formula  space group  system  measured  theory  remark  result
Rb3SbF6  R3, No. 146  +1% biaxial strain in the (0001) plane  -  DFT-r2SCAN  -  energy relative to the unstrained structure 0.480 meV/atom; average in-plane stress (tensile positive) 0.603 GPa
SnGa3Mg4Sr4  Pm, No. 6  -  -  DFT-HSE06  -  calculated bandgap energy 0.00 eV
GaSnBi2  Fm-3m  -  -  HSE12s+SOC  without LO-TO splitting  ω_max(Γ) 79 cm⁻¹
AgZrHf  P4/mmm, No. 123  -  -  DFT-r2SCAN  -  atomic volume 20.8 Å3/atom
SnB2VO6  R-3  -  -  DFT-HSE06  -  magnetization M 0.10 μB/atom
Ta4Ir5Sb5  I-4  -  -  MACE-MPA-0+D3(BJ) (machine-learned potential)  -  lowest zone-center optical phonon frequency (negative if imaginary) 60.79 cm⁻¹
Al8NbTi3  Cm, No. 8  -  -  DFT-PBEsol  -  formation energy from the elements -0.42 eV/atom
ScMnS3  Pnma  -  -  MS1  doubtful: it includes the strain energy of another functional's geometry  formation energy from the elements -1.34 eV/atom
CH6N4O4  P21/c, No. 14  at 6 GPa  -  HSE06+D3  -  calculated bandgap energy 3.30 eV
TaNbPt  Fmmm  -  -  DFT-PBEsol  -  ΘD (elastic) 333.5 K
chalcopyrite AlCuTe2  -  -  band gap = 2.06 eV (approximate)  DFT-HSE06  -  calculated bandgap energy 2.20 eV
Rh2Al3  P-3m1  -  -  TM  -  formation energy from the elements -0.74 eV/atom